Calculated properties

[optB88-vdW//r2SCAN+rVV10] bare Ru(0001) surface, reaction Hf(MeCp)2Me2 → C14H19Hf* + H* (by C-H scission; Hf(MeCp)2Me2 = dimethylbis(methylcyclopentadienyl)hafnium) at a full inhibitor layer of (dimethylamino)trimethylsilane (bound by SiMe3(NMe2) → SiC5H14N* + ½ H2; 1.9 per nm²), supercell area of 1.57 nm² (remark: not checked against measurements; the inhibitors move aside, over an unknown barrier): TS energy relative to separated reactants = 0.68 eV, E_TS − E_IS, with the adsorbed state as initial state (IS) = 1.59 eV, ΔE_TS, inhibited minus uninhibited surface, each at its best site = 2.34 eV, ΔE_rxn (separated reactants → adsorbed products) = 0.09 eV
[transition-state theory on optB88-vdW//r2SCAN+rVV10] bare Cu(100) surface, reaction Hf(NMe2)4 → Hf(NMe2)3* + NMe2* (Hf(NMe2)4 = tetrakis(dimethylamido)hafnium) at a full inhibitor layer of aniline (bound by aniline → C6H6N* + ½ H2; 3.9 per nm²), less one molecule per cell,, 10 Pa gas pressure, 1.01 nm² cell (remark: not checked against measurements; with estimated vibrations): log10[k(250 °C)/s⁻¹] for the adsorbed precursor state reacting = -3.4
[transition-state theory on r2SCAN+rVV10] bare TiN(100) slab, reaction Ru(tmm)(CO)3 → Ru(tmm)(CO)2* + CO* (Ru(tmm)(CO)3 = tricarbonyl(trimethylenemethane)ruthenium) at a full inhibitor layer of benzoic acid (bound by PhCOOH → C7H5O2* + ½ H2; 5.6 per nm²), less one molecule per cell,, 10 Pa gas pressure, 1.78 nm² cell (remark: not checked against measurements; from a constrained structure, not a true saddle; other bonds change too; with estimated vibrations): Arrhenius parameter E_a for the rate constant from the adsorbed state at 250 °C = 3.99 eV, log10 of the prefactor of the reaction from the adsorbed state in s⁻¹ at 250 °C = 11.3, log10[k(250 °C)/s⁻¹] for the adsorbed precursor state reacting = -27.1, log10 of the reaction probability per impingement at T = 250 °C = -41.7
[ωB97M-V//r2SCAN+rVV10] OH-terminated amorphous SiO2 (4.1 OH nm⁻²), reaction [C2H3O2]* + RuCpEt(CO)2 → [C2H3O2]Ru(C5H5)Et(CO)* + CO (RuCpEt(CO)2 = dicarbonyl(cyclopentadienyl)(ethyl)ruthenium) at a full inhibitor layer of acetic acid (bound by AcOH + OH* → C2H3O2* + H2O; 3.4 per nm²), less one molecule per cell,, supercell area of 1.45 nm² (remark: not checked against measurements; one patch of a glass that a learned potential made; the slab has a lower form): ΔE_rxn (separated reactants → adsorbed products) = 0.73 eV, E(separated products) − E(separated reactants) = 0.95 eV
[r2SCAN+rVV10] bare W(110) surface, tris(tert-butoxy)(hydroxy)silane adsorbed on a full inhibitor layer of butanethiol (bound by BuSH → C4H9S* + ½ H2; 6.1 per nm²), supercell area of 1.48 nm²: shortest intermolecular H···H contact (molecule to inhibitor) = 1.90 Å, Si height of the precursor above the pristine layer's top heavy atom = 3.1 Å, Bader charge of the adsorbate = 0.00 e
[transition-state theory on r2SCAN+rVV10] OH-terminated amorphous Al2O3 (7.2 OH nm⁻²), reaction C8H17S* + H2 → OctSH + H* at a full inhibitor layer of 1-octanethiol (bound by OctSH + OH* → C8H17S* + H2O; 4.5 per nm²), 10 Pa gas pressure, 1.11 nm² cell (remark: this method missed its lab check on layers' densities and losses; one patch of a glass that a learned potential made; the slab has a lower form): Arrhenius parameter E_a for the rate constant from the adsorbed state at 250 °C = 1.39 eV, log10 of the prefactor of the reaction from the adsorbed state in s⁻¹ at 250 °C = 11.5, log10[k(250 °C)/s⁻¹] for the adsorbed precursor state reacting = -1.9, common logarithm of the rate coefficient for the reverse process (per second) at 250 °C = 6.6, Arrhenius activation energy for desorption of the gaseous product at 250 °C = 0.90 eV, base-10 logarithm of the Arrhenius A factor for release of the gaseous product from the surface, in s⁻¹, at 250 °C = 19.3
[ωB97M-V//r2SCAN+rVV10] OH-terminated amorphous HfO2 (6.7 OH nm⁻²), reaction [C4H7O2]* + Hf(NMe2)4 → NMe2* + [C4H7O2]Hf(NMe2)3* (Hf(NMe2)4 = tetrakis(dimethylamido)hafnium) at a full inhibitor layer of butanoic acid (bound by nPrCOOH + OH* → C4H7O2* + H2O; 5.0 per nm²), supercell area of 1.19 nm² (remark: not checked against measurements; from a constrained structure, not a true saddle; one patch of a glass that a learned potential made): TS energy relative to separated reactants = 2.03 eV, E_TS − E_IS, with the adsorbed state as initial state (IS) = 2.84 eV
[transition-state theory on HSE06-D3(BJ)//r2SCAN+rVV10] β-Si3N4(0001) with 6.0 Si-H and 6.0 NH per nm², bis(ethylcyclopentadienyl)ruthenium adsorbed, 1.50 nm² cell (remark: not checked against measurements): Arrhenius activation energy of molecular desorption at 250 °C = 0.82 eV, log10 of the rate coefficient for molecular desorption in s⁻¹ at 150 °C = 7.5, log10 of the rate coefficient for molecular desorption in s⁻¹ at 250 °C = 9.4, log10 of the rate coefficient for molecular desorption in s⁻¹ at 350 °C = 10.7, log10 of the rate coefficient for molecular desorption in s⁻¹ at 450 °C = 11.6
[transition-state theory on rev-vdW-DF2//r2SCAN+rVV10] wurtzite CoO(0001) with 5.7 bridging OH per nm² (a model of cobalt's native oxide), tricarbonyl(trimethylenemethane)ruthenium adsorbed on a full inhibitor layer of aniline (bound by aniline + OH* → C6H6N* + H2O; 3.6 per nm²), 1.40 nm² cell (remark: not checked against measurements; this method nearly closes the oxide's gap; with estimated vibrations): log10 of the rate coefficient for molecular desorption in s⁻¹ at 150 °C = 12.2